First-principles data

- amorphous SiO<sub>2</sub> slab bearing 4.1 OH per square nanometer of surface, band of the Si-O stretch of OH bonded to Si (mixed with the bend of OH bonded to Si; motion of the slab's own bonds; the higher in wavenumber of 2 such; one mode per cell) at the reacting site before the step O-H* + O-Hf(NEtMe)3* → (O)2Hf(NEtMe)2* + HNEtMe (earlier: Hf(NEtMe)4 binds at O-H and loses NEtMe as HNEtMe), 1.5 nm² supercell: rev-vdW-DF2 (remark: not checked against measurements; one small patch, and a learned potential made the glass) infrared intensity per cell for polarization perpendicular to the surface 0.2 km/mol
- germanium (Fd-3m), interstitial cobalt atom at a 30° Shockley partial dislocation, Burgers vector 1/6⟨112⟩, line along ⟨110⟩, glide plane (111), core structure: glide set, with its core atoms paired along the line, one defect per 16.1 Å of line: dielectric-dependent r2SCAN hybrid on r2SCAN geometries (remark: the same calculation in r2SCAN missed its lab check in Si; an electronic state is unsure) defect–dislocation interaction energy at defect charge q = +1, with attraction counted as positive 0.40 eV
- cubic gallium arsenide, Si–Cu complex (Si<sub>As</sub>–Cu<sub>Ga</sub>), lowest-energy configuration for each charge state: r²SCAN (remark: the pair may not be bound) relaxation volume (charge state -3, electron reservoir at the VBM) -2.4 Å^3, defect relaxation volume in charge state -3 at E<sub>F</sub> = E<sub>CBM</sub> -55.6 Å^3, change in formation energy per unit tensile biaxial strain in the (001) plane for charge state -3 with the Fermi level at the valence band maximum 12 meV/%, strain derivative of the defect formation energy for uniaxial stress along [110] (tensile strain positive), charge state -3, E<sub>F</sub> at the VBM, minimum over defect orientations 5 meV/%, strain coefficient of the formation energy (tension positive) for uniaxial loading along [110] with free lateral relaxation, most positive over orientations, charge -3, Fermi level at E<sub>V</sub> 7 meV/%
- wurtzite AlN (P63mc), Ge on Al's site next to Ti on Al's site, charge +1, spin 1/2, about Cs symmetry, nucleus: Al with 4 N at 1.87 to 1.90 Å, 3.16 Å from the atom with the most spin, mean of 2 alike: r2SCAN on HSE06 geometries ²⁷Al quadrupolar coupling constant 2.09 MHz, net spin within the atom's Voronoi cell 0.004 electrons